Co3 Lu2 Ni1 Si4 (space group C222) by PBEsol => ρ 8.389 g/cm³, average nearest-neighbor distance 2.375 angstrom, lattice parameter a 5.368 angstrom, cell parameter along the b axis 9.587 angstrom, c 5.368 angstrom, average distance from the Lu site to its 16 nearest neighbors 2.998 angstrom
Ba2 Cd1 In6 (space group P-3m1) by PBEsol => ρ 6.984 g/cm³, average nearest-neighbor distance 3.123 angstrom, lattice parameter a 6.653 angstrom, c 6.673 angstrom, average distance from the Ba site to its 18 nearest neighbors 3.829 angstrom
W2MoCrN4 (space group P-6) by r²SCAN (remark: doubtful) => ρ 12.26 g/cm³, average nearest-neighbor distance 2.126 angstrom, lattice parameter a 4.872 angstrom, c 11.30 angstrom
Co1 Fe10 Pd1 (space group P-1) by r²SCAN => ρ 8.335 g/cm³, average nearest-neighbor distance 2.464 angstrom, lattice parameter a 4.795 angstrom, cell parameter along the b axis 5.775 angstrom, c 6.280 angstrom, average distance from the Pd site to its 8 nearest neighbors 2.545 angstrom
Dy3 Ge1 Li3 Si2 (space group P-62m) by PBEsol => ρ 5.983 g/cm³, average nearest-neighbor distance 2.777 angstrom, lattice parameter a 6.940 angstrom, c 4.239 angstrom, average distance from the Li site to its 12 nearest neighbors 3.008 angstrom
As1 Ir2 La1 Si1 (space group I4mm) by r²SCAN => ρ 11.54 g/cm³, average nearest-neighbor distance 2.570 angstrom, lattice parameter a 4.137 angstrom, c 10.53 angstrom, average distance from the As site to its 5 nearest neighbors 2.562 angstrom
Ga4 In2 P3 Sb3 (space group P3m1) by r²SCAN => ρ 5.080 g/cm³, average nearest-neighbor distance 2.493 angstrom, lattice parameter a 4.198 angstrom, c 20.70 angstrom, average distance from the Ga site to its 4 nearest neighbors 2.528 angstrom
S1 Se2 Te3 Zn6 (space group Pmm2) by PBEsol => ρ 5.453 g/cm³, average nearest-neighbor distance 2.465 angstrom, lattice parameter a 4.119 angstrom, cell parameter along the b axis 12.35 angstrom, c 5.774 angstrom, average distance from the Zn site to its 4 nearest neighbors 2.518 angstrom
Cd1 S3 Sn2 (space group Cmmm), Amm2 site ordering by r²SCAN => ρ 5.351 g/cm³, average nearest-neighbor distance 2.794 angstrom, lattice parameter a 5.708 angstrom, cell parameter along the b axis 17.00 angstrom, c 5.706 angstrom
Cd7 Pt3 (space group Im-3m) by r²SCAN => ρ 10.71 g/cm³, average nearest-neighbor distance 2.777 angstrom, lattice parameter a 9.475 angstrom, average distance from the Pt site to its 9 nearest neighbors 2.789 angstrom
Li2ZnSn (space group F-43m) by PBEsol => ρ 4.956 g/cm³, average nearest-neighbor distance 2.782 angstrom, lattice parameter a 6.426 angstrom, average distance from the Zn site to its 8 nearest neighbors 2.782 angstrom
Fe1 S2 Zr1 (space group Pmma) by r²SCAN (remark: not the ground state) => ρ 5.263 g/cm³, average nearest-neighbor distance 2.526 angstrom, lattice parameter a 6.361 angstrom, cell parameter along the b axis 3.505 angstrom, c 5.977 angstrom, average distance from the Fe site to its 6 nearest neighbors 2.522 angstrom
ordered Hf1.5Zr0.5CS (space group P-6m2), P-6m2 atomic arrangement with 15% mixed pairs by r²SCAN => ρ 9.920 g/cm³, average nearest-neighbor distance 2.383 angstrom, lattice parameter a 3.387 angstrom, c 24.09 angstrom
C7H7FN2S (space group P-1), under 2 GPa pressure by HSE06+D3 => ρ 1.705 g/cm³, average nearest-neighbor distance 1.157 angstrom, average distance from the F site to its first coordination shell 1.355 angstrom
Cu1 F6 Ni1 Rb2 (space group Fm-3m) by r²SCAN => ρ 5.013 g/cm³, average nearest-neighbor distance 2.187 angstrom, lattice parameter a 8.141 angstrom, average distance from the Cu site to its 6 nearest neighbors 2.063 angstrom
N (space group Pa-3) by r²SCAN+D3(BJ) => ρ 1.178 g/cm³, average nearest-neighbor distance 1.106 angstrom; vs experimental value: density = 1.026 g/cm³ (solid, solid at low temperature)
Ge4 Ti2 Y1 (space group Immm) by r²SCAN => ρ 6.085 g/cm³, average nearest-neighbor distance 2.628 angstrom, lattice parameter a 3.708 angstrom, cell parameter along the b axis 3.819 angstrom, c 18.32 angstrom, average distance from the Ti site to its 7 nearest neighbors 2.680 angstrom
ordered Rb0.25Na0.75GaH (space group Pm) by r²SCAN (remark: doubtful) => ρ 3.050 g/cm³, average nearest-neighbor distance 1.970 angstrom, lattice parameter a 7.192 angstrom, c 7.768 angstrom
O12 Pd2 Se1 Sr2 Te1 (space group C2) by HSE06 => ρ 5.384 g/cm³, average nearest-neighbor distance 1.941 angstrom, lattice parameter a 11.97 angstrom, cell parameter along the b axis 8.812 angstrom, c 5.077 angstrom, β (conventional cell) 115.1 degrees
Co1 Fe12 Pt3 (space group P4/mmm) by PBEsol => ρ 11.20 g/cm³, average nearest-neighbor distance 2.495 angstrom, lattice parameter a 3.991 angstrom, c 12.23 angstrom, average distance from the Fe site to its 12 nearest neighbors 2.616 angstrom
Ca1 Cl8 Mg1 Sr2 (space group Pmmm) by HSE06 => ρ 2.455 g/cm³, average nearest-neighbor distance 2.678 angstrom
Cr1 F6 Pb1 (space group R-3) by PBEsol => ρ 5.087 g/cm³, average nearest-neighbor distance 1.904 angstrom, lattice parameter a 5.351 angstrom, c 14.74 angstrom, average distance from the Cr site to its 6 nearest neighbors 1.826 angstrom
Cu4 Ir1 Pt5 (space group P4/mmm) by r²SCAN => ρ 17.20 g/cm³, average nearest-neighbor distance 2.653 angstrom, lattice parameter a 2.744 angstrom, c 18.23 angstrom, average distance from the Ir site to its 12 nearest neighbors 2.737 angstrom
Gd2S2Te (space group P-3m1) by PBEsol => ρ 6.435 g/cm³, average nearest-neighbor distance 2.805 angstrom, lattice parameter a 4.479 angstrom, c 7.520 angstrom, average distance from the Gd site to its 4 nearest neighbors 2.708 angstrom
V2CoSn (space group Immm) by r²SCAN => ρ 8.316 g/cm³, average nearest-neighbor distance 2.589 angstrom, lattice parameter a 3.250 angstrom, cell parameter along the b axis 4.023 angstrom, c 8.538 angstrom, average distance from the Sn site to its 14 nearest neighbors 2.810 angstrom
Hf1 O3 Sr1 (space group P6_3/mmc) by r²SCAN => ρ 7.250 g/cm³, average nearest-neighbor distance 2.167 angstrom, lattice parameter a 5.851 angstrom, c 14.56 angstrom, average distance from the Sr site to its first coordination shell 2.873 angstrom; vs experimental value: Hf1 O3 Sr1 (perovskite): density = 7.74 g/cm³ (from unit-cell volume)
C6H7IO3 (space group P1) by HSE06+D3 => ρ 2.239 g/cm³, average nearest-neighbor distance 1.209 angstrom, lattice parameter a 5.796 angstrom, c 6.197 angstrom, average distance from the I site to its first coordination shell 2.126 angstrom
PtSnMoTe6 (space group P3m1) by r²SCAN+rVV10 => ρ 7.762 g/cm³, average nearest-neighbor distance 2.794 angstrom, lattice parameter a 3.958 angstrom, c 18.53 angstrom, average distance from the Te site to its 3 nearest neighbors 2.796 angstrom
Au1 Cl1 Cs4 I2 (space group P-1) by r²SCAN => ρ 4.014 g/cm³, average nearest-neighbor distance 3.679 angstrom, lattice parameter a 10.58 angstrom, cell parameter along the b axis 10.60 angstrom, c 10.60 angstrom, average distance from the Cs site to its 6 nearest neighbors 3.750 angstrom
Mg2C (space group Fm-3m), -1.5% biaxial strain in the (001) plane by HSE06 => ρ 2.618 g/cm³, average nearest-neighbor distance 2.320 angstrom, min. C–1NN distance 2.320 angstrom, maximum distance from C to its first-shell neighbors 2.320 angstrom, (001) out-of-plane strain 0.022 %; vs experimental value: unstrained Mg2C (cubic, Fm-3m): density = 2.503 g/cm³
ordered Rb0.5Na0.5AgSe (space group C2/m) by HSE06 => ρ 3.698 g/cm³, average nearest-neighbor distance 2.754 angstrom, lattice parameter a 10.52 angstrom, cell parameter along the b axis 6.074 angstrom, c 6.808 angstrom, β (conventional cell) 95.66 degrees
La1 O9 Sc1 Y4 (space group Cm) by r²SCAN => ρ 5.487 g/cm³, average nearest-neighbor distance 2.220 angstrom, lattice parameter a 13.89 angstrom, cell parameter along the b axis 3.495 angstrom, c 8.614 angstrom, β (conventional cell) 98.44 degrees